Simulation summary

Within r2SCAN ΔSCF on r2SCAN+rVV10 geometries, a surface O atom (bonded to Si, and to Mn of the adsorbate; accepting an H bond from O; 0.4 Å below the adsorbate-free surface's top heavy atom) beside the adsorbed product of the step O-H* + Mn(EtCp)2 → O-Mn(EtCp)* + EtCpH on α-cristobalite SiO2(101) with 4.9 single silanols per nm² (coverage 0.61 per nm²) (remark: its lab check passed, but had no case like this; the product may have lower forms) is found to have an O 1s core-level binding energy (CLBE, from the surface's pre-adsorption vacuum level, aligned to one measured peak) of 536.19 eV, a XPS chemical shift of O 1s from the substrate component of -1.79 eV, an initial-state contribution to the O 1s core-level shift relative to the substrate peak of -1.12 eV and a final-state relaxation term in BE(O 1s) − BE(substrate O 1s) of -0.67 eV.